Computed values

compound  symmetry  method  remark  result
C11H13Cl2N3OPt  P-1, no. 2  HSE06 hybrid DFT  -  calculated band gap Eg 3.40 eV
YPdSi  Pmmn, no. 59  r2SCAN meta-GGA  -  Y 4d electron count per atom (filled states) 2.1; centroid of the occupied Y 4d PDOS (EF = 0) -2.75 eV; Pd 4d electron count per atom (filled states) 9.2; centroid of the occupied Pd 4d PDOS (EF = 0) -3.76 eV; Si 3p electron count per atom (filled states) 3.1; centroid of the occupied Si 3p PDOS (EF = 0) -2.98 eV
Pd2PtTe6  C2/m, no. 12  r2SCAN+rVV10  elastically unstable  density ρ 8.12 g/cm3
Cs2LiCuH4  Fddd, no. 70  r2SCAN + SOC  -  spin-splitting energy ΔE (VB) 0.00 meV; spin-splitting coefficient αVB 0.00 eV Å; conduction-band spin splitting 0.00 meV; spin-splitting parameter α of the conduction band 0.00 eV Å
CrPaF6  I4/mmm, no. 139  r2SCAN+U  -  density-of-states mass of conduction electrons 8.0 m₀; Nc at room temperature 5.7e+20 cm⁻³; ΔE to next CB (same spin) 0.48 eV; energy of the opposite-spin conduction band minimum above the CBM 0.69 eV; DOS effective mass m*_DOS (holes) 32 m₀; NV (300 K) 4.5e+21 cm⁻³
silver hexachlororhenate  R-3, no. 148  r2SCAN+rVV10  -  CBM effective mass 2.70 m₀
Rh3Pt12Zn  P4/mmm  r2SCAN meta-GGA  -  average Rh Bader charge 0.29 e; average Pt Bader charge -0.14 e; average Zn Bader charge 0.81 e
HfAl8  I4/mmm, no. 139  r2SCAN meta-GGA  -  ΔEf -0.09 eV/atom
C18H16Cl2N2O2  P-1, no. 2  r2SCAN+rVV10  -  C 2p electron count per atom (filled states) 2.7; band center ε_2p − E_VBM of occupied C states -4.71 eV; H 1s electron count per atom (filled states) 0.7; band center ε_1s − E_VBM of occupied H states -6.02 eV; O 2p electron count per atom (filled states) 4.7; band center ε_2p − E_VBM of occupied O states -2.99 eV
Cs3Y2Br9  R-3c  r2SCAN+rVV10  -  density-of-states mass of conduction electrons 4.9 m₀; Nc at room temperature 2.7e+20 cm⁻³; splitting between the lowest and second-lowest conduction bands 0.00 eV; hole effective mass mp* 1.9 m₀; DOS effective mass m*_DOS (holes) 1.7 m₀; NV (300 K) 5.4e+19 cm⁻³
Ti5B2Bi  I4/mcm, no. 140  r2SCAN meta-GGA  -  B atomic magnetic moment μ(B) -0.04 μB
Li2Dy2ZrS6  C2/m  r2SCAN meta-GGA  -  nearest-neighbour bond length d(Zr–S) 2.56 Å; nearest-neighbour bond length d(Li–S) 2.63 Å; nearest-neighbour bond length d(Dy–S) 2.70 Å